At the r2SCAN meta-GGA level, cubic GaNiCoMg (F-43m, No. 216) shows an enthalpy of formation of -0.19 eV atom⁻¹.
At the r2SCAN meta-GGA level, Sr2CaAs4 (Fdd2) shows an enthalpy of formation of -1.13 eV atom⁻¹.
At the GGA-PBE level, tetragonal Ni$_2$CaGe$_2$ (I4/mmm, No. 139) shows an enthalpy of formation of -0.54 eV atom⁻¹.
At the r2SCANh level, AlSbTe (Ima2) shows an enthalpy of formation of -0.38 eV atom⁻¹.
According to r2SCAN+rVV10, monoclinic HfBa$_2$Te$_4$ (C2/m, No. 12) has an enthalpy of formation of -1.49 eV atom⁻¹.
According to r2SCAN meta-GGA, cubic TcCdCs$_2$Br$_6$ (Fm-3m, No. 225) has an enthalpy of formation of -1.24 eV atom⁻¹.
At the r2SCAN meta-GGA level, CaPd3Ga2 (P6/mmm) shows an enthalpy of formation of -0.81 eV atom⁻¹.
According to r2SCAN meta-GGA, tetragonal MnSrN (P4$_2$/mmc, No. 131) has an enthalpy of formation of -0.67 eV atom⁻¹.
At the r2SCAN meta-GGA level, trigonal MgYB (P-3m1, No. 164) shows an enthalpy of formation of -0.29 eV atom⁻¹.
At the r2SCAN meta-GGA level, rhombohedral ZnYPO (R-3m, No. 166) shows an enthalpy of formation of -2.09 eV atom⁻¹.
According to r2SCANh, rhombohedral BC$_2$N (R3m, No. 160) has an enthalpy of formation of -0.43 eV atom⁻¹.
At the HSE06 hybrid DFT level, orthorhombic potassium metatitanate (K$_2$TiO$_3$) (Cmcm, No. 63) shows an enthalpy of formation of -2.50 eV atom⁻¹. Experiment gives K2TiO3 (Cmcm) a formation enthalpy of -1610 kJ/mol, or -2.781 eV/atom.
According to r2SCAN meta-GGA, tetragonal NaK$_2$OF (P4/nmm, No. 129) has an enthalpy of formation of -1.89 eV atom⁻¹.
According to r2SCAN+U, orthorhombic TaMnLiO$_4$ (Imma, No. 74) has an enthalpy of formation of -2.66 eV atom⁻¹.
At the r2SCAN+U level, monoclinic Ni$_5$Li$_{11}$O$_{16}$ (Cm, No. 8) shows an enthalpy of formation of -1.53 eV atom⁻¹.
At the PBE+U level, monoclinic IrCoLa$_2$O$_6$ (P2$_1$/c, No. 14) shows an enthalpy of formation of -2.45 eV atom⁻¹.
According to r2SCAN meta-GGA, rhombohedral NbSr$_3$LiO$_6$ (R-3c, No. 167) has an enthalpy of formation of -3.01 eV atom⁻¹.
At the rev-vdW-DF2 level, tetragonal GeBrCl (P4mm, No. 99) shows an enthalpy of formation of -0.70 eV atom⁻¹.
According to r2SCAN meta-GGA, cubic SnRuCoLu (F-43m, No. 216) has an enthalpy of formation of -0.34 eV atom⁻¹.
According to r2SCAN meta-GGA, tetragonal RhAcGe$_3$ (I4mm, No. 107) has an enthalpy of formation of -0.77 eV atom⁻¹.
At the r2SCAN+U level, monoclinic MoCoLa$_2$O$_6$ (P2$_1$/c, No. 14) shows an enthalpy of formation of -2.83 eV atom⁻¹.
At the r2SCAN+rVV10 level, AgPtTe4 (P-3m1) shows an enthalpy of formation of -0.17 eV atom⁻¹.
At the r2SCAN meta-GGA level, KMo2F7 (P2/m) shows an enthalpy of formation of -2.70 eV atom⁻¹.
At the HSEsol level, trigonal CdNaCsTe$_2$ (P3m1, No. 156) shows an enthalpy of formation of -0.90 eV atom⁻¹.